DFT results

Mo2Co5Rh (Amm2) / r²SCAN / C44: 131 GPa / C55: 104 GPa / C66: 107 GPa
Li2TaNbSe4 (P-6m2) / r2SCAN shifted to the HSE06 gap / theoretical absorption threshold measured from the band-gap energy: 0.70 eV / direct absorption onset at α = 10 μm⁻¹: 1.77 eV / direct optical absorption coefficient α at λ = 589 nm: 25 per μm / ideal PCE at 0.5 μm absorber thickness (direct transitions only): 14.6 %